Computed values

## isolated neutral N–Sb atom pair, lowest-energy state found, μ > 0 for Sb(δ+) polarity
scalar-relativistic r2SCAN results
dipole moment at a separation of 0.15 Å: -0.96 D
dipole moment at a separation of 0.2 Å: -1.29 D
dipole moment at a separation of 0.25 Å: -1.90 D
dipole moment at a separation of 0.3 Å: -2.24 D
dipole moment at a separation of 0.35 Å: -2.79 D
dipole moment at a separation of 0.4 Å: -3.45 D

## gaseous GeMeI2, name: diiodo(methyl)germanium
ωB97M-V without VV10//ωB97X-D3(BJ) results
μ_tot: 2.16 D

## gaseous IrHF2
PBE0-D3(BJ) results
dipole moment of the molecule, μ: 0.31 D
E_HOMO: -7.79 eV
calculated ε_LUMO − ε_HOMO: 3.51 eV
ZPVE: 28.8 kJ mol⁻¹
S°_298: 296 J/(mol K)
harmonic vibrational frequency of the most intense IR band: 713 cm^-1

## gaseous YCl2(OMe), name: dichloro(methoxo)yttrium
ωB97M-V without VV10//ωB97X-D3(BJ) results
μ_tot: 3.14 D

## gaseous W(C11H19N2)2(NtBu)2 (C11H19N2 has SMILES CC(C)(C)c1cc(C(C)(C)C)[n-]n1), from the crystal with space group P21/c, 4 formula units per primitive cell
rev-vdW-DF2 results
total dipole moment μ_tot: 0.28 D
mean bond length ⟨d(W–N)⟩: 2.051 Å

## gaseous SiMe2(iBu), name: isobutyldimethylsilicon
ωB97M-V without VV10//ωB97X-D3(BJ) results
μ_tot: 0.64 D

## gaseous ZnMeF, name: fluoro(methyl)zinc
ωB97M-V without VV10//ωB97X-D3(BJ) results
μ_tot: 2.82 D

## gaseous AsH2(NEtMe)
PBE0-D3(BJ) results
dipole moment of the molecule, μ: 0.94 D
E_HOMO: -6.36 eV
calculated ε_LUMO − ε_HOMO: 6.06 eV
ZPVE: 331.8 kJ mol⁻¹
S°_298: 361 J/(mol K)
harmonic vibrational frequency of the most intense IR band: 2075 cm^-1

## gaseous Ga(CH3)2Cl
ωB97X-D3(BJ) results
μ_tot: 2.94 D

## isolated neutral C–Ag atom pair, lowest-energy state found, μ > 0 for Ag(δ+) polarity
scalar-relativistic r2SCAN results
dipole moment at a separation of 1 Å: -0.02 D
dipole moment at a separation of 1.1 Å: 0.42 D
dipole moment at a separation of 1.2 Å: 0.90 D
dipole moment at a separation of 1.3 Å: 1.37 D
dipole moment at a separation of 1.4 Å: 1.82 D
dipole moment at a separation of 1.5 Å: 2.24 D

## gaseous SnMe3(dmae), name: (2-dimethylaminoethoxo)trimethyltin
ωB97M-V without VV10//ωB97X-D3(BJ) results
μ_tot: 2.63 D

## an isolated pair of neutral Co and Ta atoms, lowest electronic state found, positive if the Ta end is positive
scalar-relativistic r2SCAN results
dipole moment at a separation of 0.7 Å: 3.16 D
dipole moment at a separation of 0.8 Å: 1.56 D
dipole moment at a separation of 0.9 Å: 1.73 D
dipole moment at a separation of 1 Å: 1.85 D
dipole moment at a separation of 1.1 Å: 1.96 D
dipole moment at a separation of 1.2 Å: 1.45 D

## gaseous Hf(CH3O)2(NH2)Cp
ωB97X-D3(BJ) results
μ_tot: 0.90 D

## gaseous AlF2I
PBE0-D3(BJ) results
magnitude of the electric dipole moment, μ: 1.16 D
E_HOMO: -8.42 eV
calculated HOMO–LUMO separation: 6.71 eV
zero-point vibrational energy: 16.0 kJ mol⁻¹
absolute entropy at 298 K and standard pressure: 319 J/(mol K)

## gaseous MoH(OSi(OH)(OSiH3)2)(CO)5
ωB97X-D3(BJ) results
μ_tot: 1.83 D

## gaseous Hf(MeCp)2, name: bis(methylcyclopentadienyl)hafnium
ωB97M-V without VV10//ωB97X-D3(BJ) results
remark: a ground state's spin is unsure
μ_tot: 0.57 D

## isolated neutral F–Ne atom pair, lowest-energy state found, μ > 0 for Ne(δ+) polarity
scalar-relativistic r2SCAN results
dipole moment at a separation of 0.07 Å: 3.01 D
dipole moment at a separation of 0.1 Å: 1.32 D
dipole moment at a separation of 0.125 Å: 2.57 D
dipole moment at a separation of 0.15 Å: -0.21 D
dipole moment at a separation of 0.2 Å: -0.41 D
dipole moment at a separation of 0.25 Å: -0.47 D

## gaseous ZnF2, name: zinc difluoride
ωB97M-V without VV10//ωB97X-D3(BJ) results
μ_tot: 0.00 D

## gaseous NiMe2(tmeda), tmeda: tetramethylethylenediamine
PBE0-D3(BJ) results
dipole moment of the molecule, μ: 6.75 D
E_HOMO: -4.69 eV
calculated ε_LUMO − ε_HOMO: 4.24 eV
ZPVE: 786.3 kJ mol⁻¹
S°_298: 489 J/(mol K)
harmonic vibrational frequency of the most intense IR band: 2977 cm^-1

## gaseous YCl2(NEtMe)
PBE0-D3(BJ) results
dipole moment of the molecule, μ: 3.50 D
E_HOMO: -6.64 eV
calculated ε_LUMO − ε_HOMO: 4.52 eV
ZPVE: 292.6 kJ mol⁻¹
S°_298: 440 J/(mol K)
harmonic vibrational frequency of the most intense IR band: 367 cm^-1

## gaseous [Hf(NEtMe)4]2
PBE0-D3(BJ) results
dipole moment of the molecule, μ: 0.00 D
E_HOMO: -5.26 eV
calculated ε_LUMO − ε_HOMO: 4.98 eV
ZPVE: 2321.3 kJ mol⁻¹
S°_298: 1146 J/(mol K)
harmonic vibrational frequency of the most intense IR band: 2963 cm^-1

## an isolated pair of neutral Ti and Tl atoms, lowest electronic state found, positive if the Tl end is positive
scalar-relativistic r2SCAN results
dipole moment at a separation of 0.7 Å: -2.98 D
dipole moment at a separation of 0.8 Å: -2.37 D
dipole moment at a separation of 0.9 Å: -3.06 D
dipole moment at a separation of 1 Å: -3.74 D
dipole moment at a separation of 1.1 Å: -4.64 D
dipole moment at a separation of 1.2 Å: -0.05 D

## gaseous NH2OH, name: hydroxylamine
ωB97M-V without VV10//ωB97X-D3(BJ) results
μ_tot: 0.58 D
average static electronic dipole polarizability: 2.75 Å³

## gaseous SiHCl2I, name: dichloroiodosilane
ωB97M-V without VV10//ωB97X-D3(BJ) results
μ_tot: 0.72 D

## gaseous Sn(thd)2, thd: 2,2,6,6-tetramethyl-3,5-heptanedionato
PBE0-D3(BJ) results
dipole moment of the molecule, μ: 2.90 D
E_HOMO: -6.52 eV
calculated ε_LUMO − ε_HOMO: 5.31 eV
ZPVE: 1481.2 kJ mol⁻¹
S°_298: 834 J/(mol K)
harmonic vibrational frequency of the most intense IR band: 1568 cm^-1

## gaseous Ti(NMe2)2(OH)2
PBE0-D3(BJ) results
dipole moment of the molecule, μ: 1.01 D
E_HOMO: -6.14 eV
calculated ε_LUMO − ε_HOMO: 5.53 eV
ZPVE: 496.6 kJ mol⁻¹
S°_298: 500 J/(mol K)
harmonic vibrational frequency of the most intense IR band: 2974 cm^-1

## gaseous SiF3, name: silicon trifluoride
ωB97M-V without VV10//ωB97X-D3(BJ) results
μ_tot: 1.22 D

## gaseous RuH(Me-amd)(CO)2, Me-amd: N,N'-dimethylacetamidinate
ωB97X-V results
μ_tot: 4.01 D

## gaseous MoO(N(CH3)2)Cl3
ωB97X-D3(BJ) results
μ_tot: 6.67 D

## gaseous BCl2(OtBu), name: (tert-butoxy)dichloroborane
ωB97M-V without VV10//ωB97X-D3(BJ) results
μ_tot: 3.07 D

## gaseous SnF4(CO), name: carbonyltetrafluorotin
ωB97M-V without VV10//ωB97X-D3(BJ) results
μ_tot: 2.59 D

## isolated neutral Zr–Pb atom pair, lowest-energy state found, μ > 0 for Pb(δ+) polarity
scalar-relativistic r2SCAN results
dipole moment at a separation of 1.4 Å: -5.97 D
dipole moment at a separation of 1.5 Å: -2.70 D
dipole moment at a separation of 1.6 Å: -2.58 D
dipole moment at a separation of 1.8 Å: -2.08 D
dipole moment at a separation of 2 Å: -1.67 D
dipole moment at a separation of 2.2 Å: -2.41 D